crystal, symmetry, method, result
antifluorite Rh2P, -, "phonons alone in PBEsol, at 300 K", mean free path of electrons at 300 K 24.9 nm
ScPd, "Pm-3m, cubic", isotropic Eliashberg theory in PBEsol, superconducting temperature by isotropic Eliashberg theory 0.1 K